First-principles data

r²SCAN+rVV10 gives the band of the umbrella of CH3 bonded to Si (one mode per cell) at the reacting site after the step SiH3CH3(g) → SiH2CH3* + H* (at the two atoms of one dimer (bare Si and bare Ge)) on clean Si(001)-(2×1) surface (2.4 nm² cell) (remark: the product may have lower forms) a harmonic normal-mode frequency of 1264 cm-1 and a harmonic frequency with H replaced by D of 993 cm-1.
r²SCAN on PBEsol geometries gives tantalum atoms randomly occupying silicon lattice sites in TaSi2 (tantalum disilicide) [#180] (12.2 per 100 lattice sites, or 18% of the Si sites) a density of states at the Fermi level of 0.38 states/(eV atom).
RPBE//r²SCAN+rVV10 predicts that the reaction Hf* + 4 CH3OH(g) → Hf vacancy holding 4 H + Hf(OCH3)4(g) at a top Hf atom (originally bonded to 6 O) on pristine monoclinic HfO2(-111) (1.31 nm² cell) (remark: r2SCAN+rVV10 missed its lab check on which materials etch) has an overall ΔE per removed atom of -0.64 eV.
DFT-PBEsol gives a rutile cell of 8 TiO2 formula units with 2 Ti replaced with Al and 1 O atom removed (lowest arrangement found, (110) film clamped to the lattice of SnO2, space group P1, the ideal rutile cell's axes a ≤ b, single domain at 0 K and fixed strain) (remark: the same calculation in r2SCAN+rVV10 missed its lab check; the cell is polar, so this may be a frozen ferroelectric's response; undoped rutile TiO2 comes out much too soft) an average static dielectric constant of 45.4, a zero-frequency dielectric constant for E ⊥ film plane of 57.3, a static dielectric constant along a of 45.1, a b-axis static k value of 47.2 and a zero-frequency relative permittivity for E ∥ c of 43.9.
rev-vdW-DF2 predicts that H2O adsorbed on Al-terminated Al3Ti(110) (remark: this method missed its lab check) has an adsorbate binding energy (negative = attractive) of -0.51 eV.
LAK on r²SCAN geometries gives a Zn atom (bonded to 4 O; 3.46 Å from the defect) at an O vacancy (charge 0; the missing O was bonded to 2 Ga and 1 Zn; nearest metals Zn at 1.4 Å, Ga at 1.6 Å, Ga at 2.6 Å, Ga at 3.2 Å and Zn at 3.5 Å) in InGaZnO4 (amorphous, quench rate = 3 K/ps) (remark: such values missed their lab check; a learned potential made the glass) a ⁶⁷Zn NMR quadrupolar coupling parameter C_Q of 13.1 MHz.
r²SCAN+rVV10 predicts that a Ga(Mo) center in rhombohedral molybdenum disulphide has a nearest-neighbour Ga–S distance, charge state 0 of 2.44 Å, a Ga displacement from the ideal lattice site, charge state 0 of 0.02 Å, a nearest-neighbour Ga–S distance, charge state -1 of 2.42 Å, a Ga displacement from the ideal lattice site, charge state -1 of 0.02 Å, a nearest-neighbour Ga–S distance, charge state -2 of 2.42 Å and a Ga displacement from the ideal lattice site, charge state -2 of 0.01 Å.
ωB97M-V/SMD//B3LYP-D4 with 12 explicit outer waters predicts that the complexation reaction [Ru(C3H2O4)(H2O)4]⁺ + C3H2O4²⁻ → [Ru(C3H2O4)2(H2O)2]⁻ + 2 H2O in water (ligand, in any protonation state: malonate) (remark: this method missed its lab check; the method's mean absolute error on like measurements is 1.8 log units) has a log10 of the association constant at 25 °C of 6.4 and a standard-state reaction Gibbs free energy (25 °C) of -36.3 kJ/mol.
HSE06 at r²SCAN's lattice predicts that a N(i) center in 4H-silicon carbide [#186] (4H polytype, charge 0, Cs symmetry) has a length of the defect's N-C bond of 1.373 Å.
r²SCAN-D4/SMD//B3LYP-D4 gives the aqueous NH3 + Zr(OH)3(OZr(OH)3) reaction that gives Zr(OH)3(NH2) + Zr(OH)4 (undissociated molecules at 1 mol/L in pure water, no explicit solvent) (remark: checked against only a few measurements) a ΔG_rxn at 25 °C of 69.0 kJ/mol.
DFT (r2SCAN) gives Cr_Ag at the (111) intrinsic stacking fault in Ag (silver) [#225] (remark: this method missed its lab check) a Δγ per 1% of sites (dilute random solution estimate) of 0.4 mJ/m².
r²SCAN with HSE06 band edges + a polaron self-interaction correction predicts that an Y(Al) center in Al7GaN8 [#8] (an ordered alloy, on the 2a site with 4 N neighbours at a mean 1.90 Å) (remark: such peaks were too low in GaN) has a peak emission energy Eem for electron capture at charge +1 (if radiative) of 4.19 eV.
hybrid DFT (HSE06) gives S on N's site in h-BN [P63/mmc] (with the pure elements as reservoirs) (remark: not checked against measurements) a defect formation energy at mid-gap of 4.75 eV, a most stable charge state with the Fermi level at midgap of 1 e, a formation energy E_f of the defect with charge +1 for a Fermi level at the top of the valence band of 1.99 eV, a formation energy E_f of the defect with charge 0 for a Fermi level at the top of the valence band of 5.99 eV and a formation energy E_f of the defect with charge -1 for a Fermi level at the top of the valence band of 10.39 eV.
scalar-relativistic MP2 gives a free pair of neutral helium and lead atoms (lowest electronic state found, classical scattering by the repulsive part of the potential, by centre-of-mass energy) (remark: not checked against measurements) a transport cross section at 100 eV of 1.97 Å², a transport cross section at 300 eV of 1.01 Å², a transport cross section at 1000 eV of 0.429 Å² and a transport cross section at 3000 eV of 0.170 Å².
DFT (r2SCAN) predicts that an O atom (bonded to 3 In and 1 Ga; 2.87 Å from the defect) at an O vacancy (charge +2; the missing O was bonded to 4 In; nearest metals In at 2.4 Å, Ga at 2.4 Å, In at 2.6 Å, In at 2.7 Å and In at 2.7 Å) in amorphous indium gallium zinc oxide with an atomic ratio of In:Ga:Zn = 3:1:1 (remark: not checked against measurements; a learned potential made the glass; the structure isn't a minimum in HSE06; without the cell's charged background, about 0.2 eV higher per unit of positive charge; with the core hole its sign may differ) has an O 1s binding energy shift in the initial-state approximation, relative to the O mean in the pristine film of 0.26 eV and a defect-induced initial-state shift in the O 1s binding energy of the same atom of 0.23 eV.
r²SCAN+rVV10 predicts that the etch step (*CH2)2(*O)SiF + HF(g) + NH3(g) → (*CH2)(*O)SiF2 + *CH3 + NH3(g) (HF breaking the Si-C back bond, with NH3 as the proton's relay; CH2 in place of two of the site's O neighbours) on SiO2(101) (α-cristobalite) with a surface hydroxyl density of 4.9 nm⁻² in the form of single silanols (1.63 nm² cell) (remark: the saddle covers only a later part of the step) has a silicon-fluorine distance in the transition-state geometry, for the bond that forms of 1.67 Å, a nitrogen-hydrogen distance in the transition-state geometry, for the bond that forms of 1.01 Å, a carbon-hydrogen distance in the transition-state geometry, for the bond that forms of 1.48 Å, a F-H separation at the saddle point (bond broken in the reaction) of 5.12 Å, a N-H separation at the saddle point (bond broken in the reaction) of 1.25 Å and a Si-C separation at the saddle point (bond broken in the reaction) of 2.44 Å.
detailed balance with unit sticking on rev-vdW-DF2 gives CH2NH adsorbed on Cu(111) (remark: this method missed its lab check on binding energies) a desorption rate constant at 200 °C, log10(k/s⁻¹) of 8.8, a desorption rate constant at 300 °C, log10(k/s⁻¹) of 10.0 and a desorption rate constant at 400 °C, log10(k/s⁻¹) of 10.8.
LC-ωPBE-D3(BJ)/SMD//B3LYP-D4 with no outer waters and a literature proton hydration energy predicts that the aqueous equilibrium [SeO2(OH)2] ⇌ [SeO3(OH)]⁻ + H⁺ (remark: the same calculation in ωB97M-V/SMD missed its lab check; the method's mean absolute error on like measurements is 4.1 log units) has an acid ionization constant (pK_a) at 25 °C of -4.9.
ωB97X-D3(BJ) gives gaseous Ta(OH)4 (name: tetrahydroxotantalum) a zero point energy (ZPE) of 1.401 eV.
r²SCAN-D4//ωB97X-D3(BJ) predicts that the gas-phase dissociative electron attachment e⁻ + MoCl4(OiPr) → MoCl3(OiPr) + Cl⁻ (remark: not checked against measurements) has a thermochemical threshold at 0 K of -0.94 eV.
r²SCAN with HSE06 band edges gives Cd on Al's site in wurtzite AlN [P63mc] (with the pure elements as reservoirs) (remark: not converged with the cell's size; not checked against measurements) a defect formation energy at mid-gap of 4.92 eV and a most stable charge state with the Fermi level at midgap of -1 e.
RPBE on rescaled r²SCAN geometries predicts that cleavage along the (110) plane of AlIr [#221] (cut between atomic planes 2.12 Å apart, with Ir and Al outermost on both sides) (remark: not checked against measurements) has a relaxed work of separation W_sep in the 1×1 surface cell (both surfaces combined) of 3.21 J/m², an unrelaxed cleavage energy (total for both faces) of 3.63 J/m² and an ideal cleavage strength (rigid separation, estimated at the opening where the r2SCAN stress peaks) of 27.6 GPa.
HSE06 + Boltzmann transport with a constant mean free path predicts that NiZr3O [#63] (r2SCAN structure, axes a < c < b) (remark: not checked against measurements) has a transverse Lorentz-force magnetoresistance Δρ/ρ (mean over three axes, B × MFP = 100 T nm) of 1.1 %, a transverse Lorentz-force magnetoresistance Δρ/ρ (mean over three axes, B × MFP = 1000 T nm) of 30 %, an orbital magnetoresistance with field parallel to current (average of three axes, B times mean free path = 100 T nm) of 0.46 % and an orbital magnetoresistance with field parallel to current (average of three axes, B times mean free path = 1000 T nm) of 6.6 %.
RPBE//r²SCAN+rVV10 gives the reaction Ge2H6(g) → Ge2H5* + H* (dissociative adsorption) at the two atoms of one dimer (bare Ge and bare Ge) on clean Si(001)-(2×1) (2.36 nm² cell) (remark: not checked against measurements) an adsorption energy of the reactant before it reacts (negative values mean binding) of 0.07 eV and an energy of the product relative to the separated reactants of -1.09 eV.
DFT (r2SCAN) predicts that a Rh(Ga) center in wurtzite gallium nitride [#186] (net spin 2 μB at charge 0 and 3 μB at charge -1) (remark: such values missed their lab check) has a luminescence band width at 0 K for capture of a hole by the defect with charge -1 of 0.39 eV.
DFT-PBEsol predicts that wurtzite GaN with Mg on 8.33% of the cation sites and Ti on 8.33% of the cation sites ((0001) film at 0% biaxial strain, one quasi-random Ga40Mg4Ti4N48 cell) (remark: the same calculation in r2SCAN+rVV10 missed its lab check) has an ε∞,⊥ of 6.11 and an electronic contribution-only relative permittivity ε∞,33, 3 ∥ c of 6.40.
ωB97M-V//ωB97X-D3(BJ) predicts that the Te(CF3)⁺ + H + 2e⁻ channel in electron ionization of gaseous TeH(CF3) (remark: not checked against measurements) has a thermochemical threshold at 0 K of 11.99 eV.
r²SCAN ΔSCF predicts that an O atom (bonded to 3 Ti at 1.88 to 2.05 Å; bonded to the added Ti; 1.8 Å into the monoclinic ZrO2(010) from the electrode's outer plane) at Ti on Zr's site (3.0 Å into the monoclinic ZrO2(010) from the electrode's outer plane) in a stack of monoclinic ZrO2(010) between TiN(001) electrodes with 5.5 more O per nm² (remark: atoms' shifts narrowly missed their lab check; one small model of the interface) has an O 1s core-level shift (CLS) referenced to the same atom in the defect-free cell of 0.21 eV.
HSE06 on r²SCAN+rVV10 geometries gives oxygen-deficient antipolar Pbca Hf0.5Zr0.5O2 with cation fractions of 6.25% La and 6.25% Sc compensated by vacancies at 3.12% of the oxygen positions (stress-free, one quasi-random Hf14Zr14La2Sc2O62 cell) (remark: not checked against measurements) a calculated energy band gap (counting any defect levels) of 5.16 eV.
DFT (r2SCAN) predicts that a Se(O) center in m-hafnia (on the O site with 3 Hf neighbours at a mean 2.08 Å, net spin 0 μB at charge +2 and 1 μB at charge +1) (remark: it has rearranged away from the named sites; one charge is never the lowest (negative U); such barriers missed their lab check, and real ones can be far lower) has a Marcus barrier for conduction-band electron capture by the +2 charge state of 0.15 eV.
DFT (r2SCAN) predicts that La-substituted wurtzite Al0.67Sc0.33N (8.33% cation-site substitution) ((0001) film at +3% biaxial strain, one quasi-random Al28Sc16La4N48 cell) (remark: the same calculation in r2SCAN+rVV10 missed its lab check) has a kt^2 of 29.1 %.
DFT (r2SCAN) predicts that W segregated at the Σ5 (310)[001] symmetric tilt grain boundary in bcc Mo (one solute atom per 0.78 nm²) (remark: this method missed its lab check) has an E_seg at the most favorable segregation site, relative to a substitutional site in bulk Mo (negative if bound) of 0.02 eV.